{"formula": "Cu6Ge", "sg": "R-3m, rhombohedral", "xc": "SCAN", "remark": "doubtful: it includes the strain energy of another functional's geometry", "formation energy [eV/atom]": 0.00}